{"compound": "ordered Ti0.5Zr0.5Se2", "space_group": "P-3m1", "method": "PET-MAD-S 1.6 (machine-learned potential)", "remark": "doubtful: it includes the strain energy of another functional's geometry", "formation energy from the elements [eV per atom]": -1.41}